First-principles data

1. FeK2P2O7 (P-421m): r2SCAN+U root mean square atomic displacement (K, ∥ c, 298 K) 0.118 angstrom, r.m.s. amplitude of thermal vibration of K transverse to the c-axis at T = 298 K 0.133 angstrom, root mean square atomic displacement (Fe, ∥ c, 298 K) 0.131 angstrom, r.m.s. amplitude of thermal vibration of Fe transverse to the c-axis at T = 298 K 0.090 angstrom, root mean square atomic displacement (P, ∥ c, 298 K) 0.096 angstrom, r.m.s. amplitude of thermal vibration of P transverse to the c-axis at T = 298 K 0.088 angstrom
2. UCdSr2O6 (P21/c): r²SCAN Sr rms displacement from equilibrium along a, ⟨u_a²⟩^(1/2), at 298 K 0.090 angstrom, RMS atomic displacement (Sr, b axis, 298 K) 0.089 angstrom, root mean square atomic displacement (Sr, ∥ c, 298 K) 0.094 angstrom, Cd rms displacement from equilibrium along a, ⟨u_a²⟩^(1/2), at 298 K 0.079 angstrom, RMS atomic displacement (Cd, b axis, 298 K) 0.076 angstrom, root mean square atomic displacement (Cd, ∥ c, 298 K) 0.076 angstrom
3. Hg2CuBSe4 (I-4): r²SCAN root mean square atomic displacement (Cu, ∥ c, 298 K) 0.135 angstrom, r.m.s. amplitude of thermal vibration of Cu transverse to the c-axis at T = 298 K 0.134 angstrom, root mean square atomic displacement (Hg, ∥ c, 298 K) 0.176 angstrom, r.m.s. amplitude of thermal vibration of Hg transverse to the c-axis at T = 298 K 0.156 angstrom, root mean square atomic displacement (B, ∥ c, 298 K) 0.101 angstrom, r.m.s. amplitude of thermal vibration of B transverse to the c-axis at T = 298 K 0.096 angstrom
4. Hg2GeO4 (Fddd): r2SCAN+rVV10 Hg rms displacement from equilibrium along a, ⟨u_a²⟩^(1/2), at 298 K 0.107 angstrom, RMS atomic displacement (Hg, b axis, 298 K) 0.124 angstrom, root mean square atomic displacement (Hg, ∥ c, 298 K) 0.087 angstrom, Ge rms displacement from equilibrium along a, ⟨u_a²⟩^(1/2), at 298 K 0.093 angstrom, RMS atomic displacement (Ge, b axis, 298 K) 0.101 angstrom, root mean square atomic displacement (Ge, ∥ c, 298 K) 0.080 angstrom
5. bismuth oxyfluoride (BiOF) (Pnma): r2SCAN+rVV10 F rms displacement from equilibrium along a, ⟨u_a²⟩^(1/2), at 298 K 0.128 angstrom, RMS atomic displacement (F, b axis, 298 K) 0.134 angstrom, root mean square atomic displacement (F, ∥ c, 298 K) 0.128 angstrom
6. TlSCN (Pbcm): r²SCAN Tl rms displacement from equilibrium along a, ⟨u_a²⟩^(1/2), at 298 K 0.210 angstrom, RMS atomic displacement (Tl, b axis, 298 K) 0.215 angstrom, root mean square atomic displacement (Tl, ∥ c, 298 K) 0.185 angstrom, C rms displacement from equilibrium along a, ⟨u_a²⟩^(1/2), at 298 K 0.163 angstrom, RMS atomic displacement (C, b axis, 298 K) 0.165 angstrom, root mean square atomic displacement (C, ∥ c, 298 K) 0.209 angstrom
7. MgK6O4 (P63mc): r²SCAN root mean square atomic displacement (K, ∥ c, 298 K) 0.129 angstrom, r.m.s. amplitude of thermal vibration of K transverse to the c-axis at T = 298 K 0.128 angstrom, root mean square atomic displacement (Mg, ∥ c, 298 K) 0.093 angstrom, r.m.s. amplitude of thermal vibration of Mg transverse to the c-axis at T = 298 K 0.094 angstrom, root mean square atomic displacement (O, ∥ c, 298 K) 0.110 angstrom, r.m.s. amplitude of thermal vibration of O transverse to the c-axis at T = 298 K 0.115 angstrom
8. silver copper sulfide (AgCuS) (Cmcm): r²SCAN Ag rms displacement from equilibrium along a, ⟨u_a²⟩^(1/2), at 298 K 0.200 angstrom, RMS atomic displacement (Ag, b axis, 298 K) 0.240 angstrom, root mean square atomic displacement (Ag, ∥ c, 298 K) 0.130 angstrom, Cu rms displacement from equilibrium along a, ⟨u_a²⟩^(1/2), at 298 K 0.133 angstrom, RMS atomic displacement (Cu, b axis, 298 K) 0.154 angstrom, root mean square atomic displacement (Cu, ∥ c, 298 K) 0.147 angstrom
9. FeBi2YO6 (R3): r2SCAN+U root mean square atomic displacement (Y, ∥ c, 298 K) 0.085 angstrom, r.m.s. amplitude of thermal vibration of Y transverse to the c-axis at T = 298 K 0.083 angstrom, root mean square atomic displacement (Bi, ∥ c, 298 K) 0.090 angstrom, r.m.s. amplitude of thermal vibration of Bi transverse to the c-axis at T = 298 K 0.096 angstrom, root mean square atomic displacement (Fe, ∥ c, 298 K) 0.088 angstrom, r.m.s. amplitude of thermal vibration of Fe transverse to the c-axis at T = 298 K 0.076 angstrom
10. Eu3GaO6 (Cmc21): r²SCAN Eu rms displacement from equilibrium along a, ⟨u_a²⟩^(1/2), at 298 K 0.069 angstrom, RMS atomic displacement (Eu, b axis, 298 K) 0.069 angstrom, root mean square atomic displacement (Eu, ∥ c, 298 K) 0.066 angstrom, Ga rms displacement from equilibrium along a, ⟨u_a²⟩^(1/2), at 298 K 0.079 angstrom, RMS atomic displacement (Ga, b axis, 298 K) 0.071 angstrom, root mean square atomic displacement (Ga, ∥ c, 298 K) 0.062 angstrom
11. Sc6WO12 (R-3): r²SCAN root mean square atomic displacement (Sc, ∥ c, 298 K) 0.067 angstrom, r.m.s. amplitude of thermal vibration of Sc transverse to the c-axis at T = 298 K 0.071 angstrom, root mean square atomic displacement (W, ∥ c, 298 K) 0.054 angstrom, r.m.s. amplitude of thermal vibration of W transverse to the c-axis at T = 298 K 0.054 angstrom, root mean square atomic displacement (O, ∥ c, 298 K) 0.074 angstrom, r.m.s. amplitude of thermal vibration of O transverse to the c-axis at T = 298 K 0.080 angstrom
12. KRb2H3 (Immm): r2SCAN+rVV10 Rb rms displacement from equilibrium along a, ⟨u_a²⟩^(1/2), at 298 K 0.168 angstrom, RMS atomic displacement (Rb, b axis, 298 K) 0.164 angstrom, root mean square atomic displacement (Rb, ∥ c, 298 K) 0.167 angstrom, K rms displacement from equilibrium along a, ⟨u_a²⟩^(1/2), at 298 K 0.164 angstrom, RMS atomic displacement (K, b axis, 298 K) 0.175 angstrom, root mean square atomic displacement (K, ∥ c, 298 K) 0.164 angstrom
13. Pr4O4Se3 (Amm2): r²SCAN Se rms displacement from equilibrium along a, ⟨u_a²⟩^(1/2), at 298 K 0.122 angstrom, RMS atomic displacement (Se, b axis, 298 K) 0.093 angstrom, root mean square atomic displacement (Se, ∥ c, 298 K) 0.091 angstrom
14. Y6BaSi3B6O24F2 (P3m1): r²SCAN root mean square atomic displacement (Ba, ∥ c, 298 K) 0.086 angstrom, r.m.s. amplitude of thermal vibration of Ba transverse to the c-axis at T = 298 K 0.079 angstrom, root mean square atomic displacement (Y, ∥ c, 298 K) 0.067 angstrom, r.m.s. amplitude of thermal vibration of Y transverse to the c-axis at T = 298 K 0.061 angstrom, root mean square atomic displacement (Si, ∥ c, 298 K) 0.063 angstrom, r.m.s. amplitude of thermal vibration of Si transverse to the c-axis at T = 298 K 0.061 angstrom
15. Rb3BP2 (C2/c): r2SCAN+rVV10 P rms displacement from equilibrium along a, ⟨u_a²⟩^(1/2), at 298 K 0.144 angstrom, RMS atomic displacement (P, b axis, 298 K) 0.174 angstrom, root mean square atomic displacement (P, ∥ c, 298 K) 0.141 angstrom
16. CoMnCrO4 (P4122): r2SCAN+U root mean square atomic displacement (O, ∥ c, 298 K) 0.072 angstrom, r.m.s. amplitude of thermal vibration of O transverse to the c-axis at T = 298 K 0.070 angstrom
17. OsCsH2Br8 (P-1): r2SCAN+rVV10 H rms displacement from equilibrium along a, ⟨u_a²⟩^(1/2), at 298 K 0.249 angstrom, RMS atomic displacement (H, b axis, 298 K) 0.246 angstrom, root mean square atomic displacement (H, ∥ c, 298 K) 0.203 angstrom, Br rms displacement from equilibrium along a, ⟨u_a²⟩^(1/2), at 298 K 0.179 angstrom, RMS atomic displacement (Br, b axis, 298 K) 0.176 angstrom, root mean square atomic displacement (Br, ∥ c, 298 K) 0.163 angstrom
18. Bi2Hg (P-3m1): r2SCAN+rVV10 root mean square atomic displacement (Hg, ∥ c, 298 K) 0.145 angstrom, r.m.s. amplitude of thermal vibration of Hg transverse to the c-axis at T = 298 K 0.164 angstrom, root mean square atomic displacement (Bi, ∥ c, 298 K) 0.143 angstrom, r.m.s. amplitude of thermal vibration of Bi transverse to the c-axis at T = 298 K 0.135 angstrom
19. yttrium chromite (YCrO3) (Pnma): r2SCAN+U Y rms displacement from equilibrium along a, ⟨u_a²⟩^(1/2), at 298 K 0.060 angstrom, RMS atomic displacement (Y, b axis, 298 K) 0.065 angstrom, root mean square atomic displacement (Y, ∥ c, 298 K) 0.065 angstrom, Cr rms displacement from equilibrium along a, ⟨u_a²⟩^(1/2), at 298 K 0.053 angstrom, RMS atomic displacement (Cr, b axis, 298 K) 0.052 angstrom, root mean square atomic displacement (Cr, ∥ c, 298 K) 0.054 angstrom
20. MgV2O5 (Cmcm): r2SCAN+U O rms displacement from equilibrium along a, ⟨u_a²⟩^(1/2), at 298 K 0.118 angstrom, RMS atomic displacement (O, b axis, 298 K) 0.095 angstrom, root mean square atomic displacement (O, ∥ c, 298 K) 0.087 angstrom
21. SrSi6 (Cmcm): r²SCAN Sr rms displacement from equilibrium along a, ⟨u_a²⟩^(1/2), at 298 K 0.118 angstrom, RMS atomic displacement (Sr, b axis, 298 K) 0.093 angstrom, root mean square atomic displacement (Sr, ∥ c, 298 K) 0.095 angstrom, Si rms displacement from equilibrium along a, ⟨u_a²⟩^(1/2), at 298 K 0.083 angstrom, RMS atomic displacement (Si, b axis, 298 K) 0.083 angstrom, root mean square atomic displacement (Si, ∥ c, 298 K) 0.091 angstrom
22. CuAuAl2O4 (P-6m2): r²SCAN root mean square atomic displacement (Cu, ∥ c, 298 K) 0.055 angstrom, r.m.s. amplitude of thermal vibration of Cu transverse to the c-axis at T = 298 K 0.102 angstrom, root mean square atomic displacement (Au, ∥ c, 298 K) 0.058 angstrom, r.m.s. amplitude of thermal vibration of Au transverse to the c-axis at T = 298 K 0.067 angstrom, root mean square atomic displacement (Al, ∥ c, 298 K) 0.064 angstrom, r.m.s. amplitude of thermal vibration of Al transverse to the c-axis at T = 298 K 0.057 angstrom
23. PtGeO4 (C2/m): r2SCAN+rVV10 O rms displacement from equilibrium along a, ⟨u_a²⟩^(1/2), at 298 K 0.093 angstrom, RMS atomic displacement (O, b axis, 298 K) 0.066 angstrom, root mean square atomic displacement (O, ∥ c, 298 K) 0.065 angstrom
24. Zr2Pt2GaSb (I-42d): r²SCAN root mean square atomic displacement (Zr, ∥ c, 298 K) 0.063 angstrom, r.m.s. amplitude of thermal vibration of Zr transverse to the c-axis at T = 298 K 0.064 angstrom, root mean square atomic displacement (Pt, ∥ c, 298 K) 0.066 angstrom, r.m.s. amplitude of thermal vibration of Pt transverse to the c-axis at T = 298 K 0.066 angstrom, root mean square atomic displacement (Ga, ∥ c, 298 K) 0.073 angstrom, r.m.s. amplitude of thermal vibration of Ga transverse to the c-axis at T = 298 K 0.077 angstrom